{"formula": "AlGa3GeAs2Se", "sg": "Cm, no. 8", "xc": "r²SCAN+D3(BJ)-ATM+SOC", "remark": "doubtful: it includes the strain energy of another functional's geometry", "mixing enthalpy with respect to I-42m Ga4GeAs2Se and I-42m Al4GeAs2Se [meV/atom]": 0.612}